According to HSE06 on r2SCAN geometries, an additional rhodium atom in the amorphous Hf₂Si₂O₅N₂ matrix (charge +1, Fermi level at mid-gap, mean over cells' lowest sites) (remark: not checked against measurements; a learned potential made the glass) has an insertion energy relative to an isolated Rh atom of -2.85 eV.
At the HSE06 on r2SCAN+rVV10 geometries level, N dopant on the O site at the 180° (010) domain wall in orthorhombic Pca2_1 Hf₀.₅Zr₀.₅O₂ (with the tetragonal pattern kept and the polar layers in register, cations ordered in planes that alternate along c, at -2% biaxial strain across the polar axis, charge -1, defect at (0.25, 0.75, 0.25) of the non-polar parent's cell, 3-fold O site, one defect per 53 Å² of wall, wall moving with oxygen staying in its cation tetrahedron) (remark: not checked against measurements; uncorrected for its images' field, which can attract the wall) shows an overall energy barrier for the domain wall to pass the defect, easier direction of 0.590 eV and a maximum cumulative energy rise as the domain wall passes the defect, harder direction of 0.624 eV.
At the DFT (r2SCAN) level, an In atom (bonded to 6 O; to 7 O without the defect; 2.38 Å from the defect) at an O vacancy (charge +2; the missing O was bonded to 2 In and 1 Ga; nearest metals Ga at 1.3 Å, In at 2.4 Å, In at 2.5 Å, Zn at 2.9 Å and In at 3.3 Å) in amorphous InGaZnO_x (In/Ga/Zn molar ratio 10/1/1) (remark: such values missed their lab check, which had only other elements; a learned potential made the glass; includes a lasting rearrangement of the glass) shows a ¹¹⁵In quadrupole coupling C_Q (eQV_zz/h) of 173 MHz and an asymmetry parameter η of the electric field gradient tensor of 0.10.
At the CCSD(T) with measured sublimation enthalpies level, the reaction NiCp(NO)(g) + 5 H2O(g) → Ni(s) + 5 CO(g) + 15/2 H2(g) + NO(g) shows an enthalpy change of the reaction at 298 K of 6.20 eV.
At the r2SCAN+rVV10 level, the band of the antisymmetric deformation of CH3 bonded to C (the higher in wavenumber of 2 such; one mode per cell) at the reacting site before the step Et* + H* → C2H6 (earlier: C2H6 dissociates at a bond to H) on bare Rh(111) (1.0 nm² cell) shows a participation of the named motion in the band of 75 %.
At the HSE06 on r2SCAN geometries level, an O atom (bonded to 2 In, 1 Ga and 1 Zn; 3.57 Å from the defect) at interstitial H (charge -1; as a hydroxyl; nearest metals Zn at 2.6 Å, In at 2.9 Å, In at 2.9 Å, Ga at 3.0 Å and In at 3.1 Å) in amorphous In-Ga-Zn oxide (In:Ga:Zn = 3:1:1) (remark: such values missed their lab check; a learned potential made the glass; it may ionize in a larger cell; metals trap two of the electrons, and in HSE06 such forms are almost never as stable as charge +1) shows a ¹⁷O quadrupolar coupling constant C_Q of -2.31 MHz.
According to LAK on r2SCAN geometries, a Ga atom (bonded to 5 O; to 4 O without the defect; 2.29 Å from the defect) at interstitial H (charge -1; as a hydroxyl; nearest metals Ga at 2.3 Å, Ga at 2.7 Å, Ga at 2.7 Å, Ga at 2.7 Å and In at 2.8 Å) in amorphous In-Ga oxide (In:Ga = 1:5) (remark: such values missed their lab check; a learned potential made the glass; metals trap two of the electrons, and in HSE06 such forms are almost never as stable as charge +1; includes a lasting rearrangement of the glass) has a ⁷¹Ga NMR quadrupolar coupling parameter C_Q of 9.4 MHz.
At the PW6B95-D3(BJ) on a saddle from the learned potential OrbMol-v2 level, the gas-phase oxidative addition Ir(C2H4)Cp + Cl2 → Ir(C2H4)CpCl2 (remark: not checked against measurements; DFT didn't confirm this saddle) shows an Eel(TS) − ΣE_el(isolated reactants) for the singlet path of -136.7 kJ/mol.
At the HSE06 + one-dimensional multiphonon theory level, the (N_C–O_C) defect complex in 4H-SiC (on the hexagonal site of C and the hexagonal site of C, net spin 0 μB at charge +3 and 1 μB at charge +2) (remark: the pair isn't bound at some charges; the repulsion is overstated; such values missed their lab check badly, and real capture can be far faster) shows a direct multiphonon hole capture cross-section at 300 K, charge state +2 of 9.2e-22 cm², a direct multiphonon hole capture cross-section at 150 K, charge state +2 of 2.2e-23 cm², a direct multiphonon hole capture cross-section at 450 K, charge state +2 of 7.1e-21 cm², a hole capture coefficient Cp at 300 K by direct multiphonon capture, initial charge state +2 of 8.4e-15 cm³/s and an activation energy of the hole capture cross section near 300 K for charge state +2 of 0.13 eV.
According to HSE06 on r2SCAN geometries, Cd_Ga at the Ga core of the 30° Shockley partial dislocation in gallium arsenide GaAs (F4̄3m) (Burgers vector 1/6⟨112⟩, line along ⟨110⟩, glide plane (111), core structure: glide set, with its core atoms paired along the line, one defect per 16.0 Å of line) (remark: not checked against measurements) has a ground-state charge of the core-segregated defect with EF at the middle of the band gap of 1 e and a ground-state charge of the defect in bulk material away from the dislocation, EF at the middle of the band gap of -1 e.
At the r2SCAN+rVV10 level, polar orthorhombic (Pca21) HfO2 with Si on 6.25% of the cation sites and Ti on 6.25% of the cation sites (stress-free, one quasi-random Hf28Si2Ti2O64 cell, uniform polarization reversal with the polar and spacer layers swapping roles) (remark: the polar phase is strongly distorted) shows a V/N_cation at the transition state of 34.01 Å3 and a calculated band gap (at the transition state) of 3.69 eV.
According to r2SCAN+rVV10//rev-vdW-DF2, Al(CH3)2Cl adsorbed on Al-terminated γ-TiAl(110) precovered with 6.6 I per nm² (1.37 nm² cell) (remark: the same calculation in rev-vdW-DF2 missed its lab check on clean surfaces; the surface itself rearranges; the layer rearranges into a higher form than its reference, and a lower one may exist; an adsorbed state may be short-lived; may include a further rebuilding of the surface; the slab's lower magnetic state isn't used; it binds differently on the clean surface) has a change in adsorption energy relative to the clean surface (positive = weaker binding) of 0.60 eV.
At the HSE06 ΔSCF on r2SCAN geometries level, the (Cd_In–Sn_In) defect complex in zinc-blende InP (charge 0, atom: Cd with 4 P at 2.54 to 2.58 Å, part of the defect) (remark: such values missed their lab check, which had only other elements; one k-point can split like atoms by about 0.3 eV) shows a Cd 3d binding energy minus that of cadmium substituting for indium in charge state -1 of 0.30 eV.
At the hybrid DFT (HSE06) level, Ir_Ti in rutile (TiO₂) (charge +2, spin 3/2, about D2h symmetry, nucleus: O with 3 Ti at 1.93 to 2.00 Å, 3.5 Å from the atom with the most spin, mean of 4 alike) shows an isotropic ¹⁷O hyperfine constant A_iso of -0.27 MHz, an A_dip(¹⁷O) (A∥ = A_iso + 2A_dip) of -0.56 MHz, a spin-up minus spin-down electron count in the atom's Voronoi cell of 0.008 electrons and a site-projected net spin of p character (PAW sphere) of 0.007 electrons.
At the DFT (r2SCAN) level, a Ga atom (bonded to 4 O; 3.90 Å from the defect) at an O vacancy holding one H (charge +1; as H on metal; the missing O was bonded to 1 In, 1 Ga and 1 Zn; nearest metals In at 1.7 Å, Zn at 2.1 Å, Ga at 2.4 Å, In at 3.2 Å and In at 3.4 Å) in amorphous In-Ga-Zn oxide (In:Ga:Zn = 2:3:1) (remark: such values missed their lab check; a learned potential made the glass; includes a lasting rearrangement of the glass) shows a ⁷¹Ga NMR quadrupolar coupling parameter C_Q of 20.1 MHz and an asymmetry parameter η of the electric field gradient tensor of 0.60.
According to PBEsol on r2SCAN geometries, an additional iridium atom in the amorphous LaAlO₃ matrix (Fermi level at mid-gap) (remark: not checked against measurements; a learned potential made the glass) has a lowest-energy charge state of 1 e.